First-principles data

Mn substituting for Si at the (011) twin boundary in C54 TiSi2, one solute atom per 1.13 nm², with a the shortest axis and c the longest by RPBE (remark: not checked against measurements) → solute segregation energy to the energetically preferred site from a substitutional site in bulk TiSi$_2$ (negative if bound) -0.42 eV